triclinic Na4MoSe5 (space group P1) by r2SCAN → mass per unit volume 3.93 g/cm^3, E_compound − E_competing phases 60 meV atom⁻¹, atomisation energy per atom 3.20 eV atom⁻¹
hexagonal K3P (space group P6_3/mmc) by r2SCAN+rVV10 → mass per unit volume 1.80 g/cm^3, E_compound − E_competing phases -53 meV atom⁻¹, atomisation energy per atom 1.95 eV atom⁻¹